[r2SCAN] Ba3ScInN4 (P21/c): V/N = 20.1 Å³/atom
[r²SCAN+U] NiAl2O3(O2) (C2/c): V/N = 8.8 Å³/atom